Simulation summary

Task: estimate the r2SCAN result for Hf<sub>2</sub>Ta<sub>5</sub>Co<sub>6</sub> (R-3m, #166).
Answer: quadrupole coupling size (Co) 32.2 MHz and highest NQR line (Co) 6.67 MHz

Task: estimate the HSE06 result for CsKReS<sub>4</sub> (P2<sub>1</sub>/m, #11).
Answer: calculated band gap 0.59 eV

Task: estimate the r2SCAN result for Hf<sub>3</sub>Zn<sub>3</sub>C (Fd-3m, #227).
Answer: nearest neighbours (Hf–C) 2.27 Å and nearest neighbours (Zn–Zn) 2.59 Å

Q: What does r2SCAN give for La3NiCu (C2/m)?
A: The states at the Fermi level per eV per atom of its element (La 5d) is 1.10, the states at the Fermi level per eV per atom of its element (La 4f) is 0.11, the states at the Fermi level per eV per atom of its element (Ni 3d) is 0.31 and the states at the Fermi level per eV per atom of its element (Cu 3d) is 0.079.

Task: estimate the r2SCAN+rVV10 result for BaAu<sub>2</sub>SnSe<sub>4</sub> (I222, #23).
Answer: field gradient Vzz (Ba) -5.14 ×10²¹ V/m², field gradient's asymmetry (Ba) 0.79, quadrupole coupling size (Ba) 29.3 MHz, highest NQR line (Ba) 16.1 MHz, field gradient Vzz (Sn) 1.62 ×10²¹ V/m² and field gradient's asymmetry (Sn) 0.09

Task: estimate the r2SCAN+U result for Ba<sub>2</sub>VO(PO<sub>4</sub>)<sub>2</sub> (C2/c, #15).
Answer: bulk over shear modulus 1.84, longitudinal sound speed 4.91 km/s, transverse sound speed 2.75 km/s, mean sound speed 3.07 km/s, Debye temperature 368 K and minimum lattice thermal conductivity 0.94 W/(m K)

Task: estimate the r2SCAN+U+rVV10 result for Br6 K2 Rb1 Ti1 (P1).
Answer: energy of formation -1.74 eV per atom

Q: What does r2SCAN give for Y<sub>2</sub>NiPt<sub>3</sub>In<sub>2</sub> (P3m1, #156)?
A: The energy of formation is -0.91 eV per atom.

Q: What does HSE06 give for Na<sub>2</sub>HgSnCl<sub>6</sub> (R3, #146)?
A: The calculated least direct gap is 2.96 eV, the calculated band gap with spin-orbit coupling is 2.56 eV and the calculated least direct gap with spin-orbit coupling is 2.94 eV.

Task: estimate the HSE06 result for CsAgNiF<sub>5</sub> (Imma, #74).
Answer: calculated least direct gap 2.05 eV

Q: What does r2SCAN give for Li<sub>2</sub>CuRuF<sub>8</sub> (Cmmm, #65)?
A: The energy of formation is -2.37 eV per atom.

Task: estimate the r2SCAN+U result for La2NiGeO6 (C2/m).
Answer: elastic constant (C46) -35.2 GPa

Task: estimate the r2SCAN result for ZrFe<sub>2</sub>P<sub>2</sub> (I4/mmm, #139).
Answer: states at the Fermi level 0.36 per eV per atom

Task: estimate the HSE06 result for CuFe(PO<sub>4</sub>)<sub>2</sub> (R3, #146).
Answer: sizes of the largest moments within atomic spheres (Fe) 4.00 μB and sizes of the largest moments within atomic spheres (Cu) 1.18 μB

Task: estimate the r2SCAN result for Nb<sub>12</sub>PtIn<sub>3</sub> (Pmmm, #47).
Answer: electrons per atom (filled shells, In 5p) 2.3 and band centre from the Fermi level (filled shells, In 5p) -2.68 eV

Task: estimate the r2SCAN+U result for TiMoF<sub>6</sub> (C2/m, #12).
Answer: Neel temperature 74 K, mean field temperature 109 K, Curie Weiss temperature -56 K, magnon bandwidth 54 meV, fastest magnon speed 7.4 km/s and slowest magnon speed 4.0 km/s

Task: estimate the r2SCAN shifted to the HSE06 gap result for Cu<sub>2</sub>MnSiSe<sub>4</sub> (I-42m, #121).
Answer: refractive index at long wavelengths 2.69, electronic permittivity 7.25, refractive index at 589 nm 3.08, birefringence at long wavelengths 0.061, birefringence at 589 nm 0.142 and onset of direct absorption at 1 per μm 2.03 eV

Q: What does r2SCAN+rVV10 give for SrCaMgAsP (Cmc2<sub>1</sub>, #36)?
A: The gap slope with pressure is -70.5 meV/GPa, the calculated gap slope with log volume is 3.31 eV, the calculated least direct gap slope with log volume is 2.73 eV and the hydrostatic bulk modulus is 47.0 GPa.

Task: estimate the r2SCAN result for Co4PdPt4 (I4/mmm).
Answer: site moments (Co) 2.15 μB, site moments (Pd) 0.22 μB and site moments (Pt) 0.31 μB

Q: What does r2SCAN give for YMg14Ga (Amm2)?
A: The shear modulus is 14.8 GPa, the Young's modulus is 39.8 GPa, the Poisson ratio is 0.34, the density is 2.28 g/cm³, the hydrostatic bulk modulus is 41.5 GPa and the universal anisotropy index is 3.6.

Q: What does r2SCAN+rVV10 give for Cs<sub>2</sub>AgLaBr<sub>6</sub> (Fm-3m, #225)?
A: The electrons per atom (filled shells, Cs 5p) is 6.0, the band centre from the valence band top (filled shells, Cs 5p) is -7.51 eV, the electrons per atom (filled shells, Ag 4d) is 9.9, the band centre from the valence band top (filled shells, Ag 4d) is -1.96 eV, the electrons per atom (filled shells, La 5d) is 1.7 and the electrons per atom (filled shells, La 4f) is 0.2.

Q: What does r2SCAN+rVV10 give for C<sub>22</sub>H<sub>20</sub>CuN<sub>4</sub>O<sub>6</sub> (P-1, #2)?
A: The gap slope with pressure is -33.1 meV/GPa, the calculated gap slope with log volume is 0.42 eV, the calculated least direct gap slope with log volume is 0.06 eV and the hydrostatic bulk modulus is 12.7 GPa.

Task: estimate the r2SCAN result for HfTi<sub>4</sub>Mn<sub>5</sub> (P4/mmm, #123).
Answer: interband ε2 (3 eV) 16 and interband ε2 (5 eV) 9.7

Q: What does r2SCAN give for Sc<sub>2</sub>RuGe (P4/mmm, #123)?
A: The mean Bader charge (Sc) is 1.49 e, the mean Bader charge (Ru) is -1.69 e and the mean Bader charge (Ge) is -1.30 e.